We ran VASP (PBEsol) on the Σ5(310) grain boundary in silver with segregated calcium and found that its grain boundary energy per unit area is -0.042 J/m2, its interfacial work of separation is 2.06 J/m2, its average segregation energy is -1.10 eV per solute and its segregation energy of the least strongly bound solute atom is -1.10 eV.
When Σ5(210) Ir GB with two segregated B atoms is calculated with our DFT code (PBE), the grain boundary energy per unit area is 0.209 J/m2, the average segregation energy is -1.40 eV per solute and the GB excess volume is 0.567 Å.
When Pt Σ5(210) with two Bi is calculated with PBE, the grain boundary energy per unit area is -0.443 J/m2, the average segregation energy is -1.51 eV per solute and the segregation energy of the least strongly bound solute atom is -1.65 eV.
When Ir Σ5(310) with Y is calculated with PBE, the grain boundary energy per unit area is -0.505 J/m2, the average segregation energy is -3.12 eV per solute, the segregation energy of the least strongly bound solute atom is -3.12 eV and the GB excess volume is 1.19 Å.
When a Σ3(112) boundary of V containing two B solutes is calculated with our DFT code (PBE), the grain boundary energy per unit area is -1.72 J/m2, the average segregation energy is -1.28 eV per solute and the embrittling energy is 0.127 eV per solute.
We ran PBE on the palladium Σ = 11 (113) coincidence-site-lattice boundary containing yttrium and found that its grain boundary energy per unit area is 0.184 J/m2, its embrittling energy is 0.057 eV per solute, its segregation energy of the least strongly bound solute atom is -0.309 eV and its GB excess volume is 0.732 Å.
When the silver Σ = 11 (113) coincidence-site-lattice boundary containing yttrium is calculated with VASP (PBEsol), the grain boundary energy per unit area is 0.198 J/m2, the interfacial work of separation is 2.11 J/m2, the segregation energy of the least strongly bound solute atom is -0.136 eV and the GB excess volume is 0.692 Å.
When the Σ5(310) grain boundary in palladium with segregated bismuth is calculated with VASP (PBEsol), the grain boundary energy per unit area is 0.693 J/m2, the average segregation energy is -0.579 eV per solute and the segregation energy of the least strongly bound solute atom is -0.579 eV.